Ba2In2O5 (Ima2), interstitial Ba, in the growth that favours it most by r2SCAN with HSE06 band edges (remark: further charges may be stable) -> formation energy at the VBM for charge state +2 -1.07 eV, formation energy at the VBM for charge state +1 1.04 eV, formation energy at the VBM for charge state 0 3.21 eV
AuPtBa$_{6}$ (P$\bar{3}$1c), Mössbauer hyperfine parameters of 197Au by DFT (r2SCAN) -> Au quadrupole splitting 0.19 mm/s, V$_{zz}$(Au) 1.75 ×10²¹ V/m², η$_{Q}$(Au) 0.00
InPt$_{3}$Mg$_{3}$ (R$\bar{3}$m) by DFT (r2SCAN) -> V$_{zz}$(Pt) 16.0 ×10²¹ V/m², η$_{Q}$(Pt) 0.04
cubic Laves phase Ir$_{2}$Yb by DFT (r2SCAN) -> average interband ε₂ between 800 and 2500 nm 57
MnSrNa$_{2}$Cl$_{6}$ (R3) by r2SCAN+SOC -> orbital contribution to the Mn magnetic moment with spins oriented along the c axis 0.004 μ_B, Mn orbital moment for magnetization along the a axis 0.004 μ_B
Pt$_{7}$Sr$_{2}$BaB$_{2}$ (R$\bar{3}$m) by DFT (r2SCAN) -> V$_{zz}$(B) -0.06 ×10²¹ V/m²
Hf$_{3}$GeO$_{8}$ (P$\bar{4}$3m), $\mathrm{Ge_{Hf}}$ center, in the growth environment that most promotes this defect by r2SCAN with HSE06 band edges -> formation energy at the VBM for charge state +1 0.56 eV, formation energy at the VBM for charge state 0 1.48 eV, formation energy at the VBM for charge state -1 5.99 eV, formation energy at the VBM for charge state -2 9.56 eV
Ba3SiO5 (I4/mcm), V on Si's site by r2SCAN with HSE06 band edges -> (+/0) donor level above the valence band 2.95 eV, (+/0) donor level below the conduction band 2.06 eV, (0/-) acceptor level above the valence band 3.73 eV, (0/-) acceptor level below the conduction band 1.28 eV, (-/2-) double acceptor level above the valence band 4.58 eV, (-/2-) double acceptor level below the conduction band 0.44 eV
melt-quenched amorphous antimony-selenium (22 at.% Sb and 78 at.% Se) by DFT (r2SCAN) -> static relative permittivity ε$_{r}$ 14.030
hexagonal Si$_{3}$N$_{4}$(10$\bar{1}$0)/orthorhombic Bi$_{2}$S$_{3}$(100) interface by r2SCAN+rVV10 with HSE06 band edges (remark: this method missed its lab check) -> E$_{c}$(film) - E$_{c}$(substrate) 4.02 eV
magnesium acetylide (P4$_{2}$/mnm), p-type transport by HSE06+SOC -> Seebeck coefficient at 300 K and a carrier concentration of 1e+18 cm⁻³ 734 uV/K, Seebeck coefficient at 300 K and a carrier concentration of 1e+19 cm⁻³ 536 uV/K, Seebeck coefficient at 300 K and a carrier concentration of 1e+20 cm⁻³ 340 uV/K, Seebeck coefficient at 300 K and a carrier concentration of 1e+21 cm⁻³ 158 uV/K
Ti$_{4}$Nd$_{3}$O$_{12}$ (Pnma) by r2SCAN+U shifted to the HSE06 gap (remark: 4f levels left out) -> coefficient of direct absorption for 589 nm light 18 per μm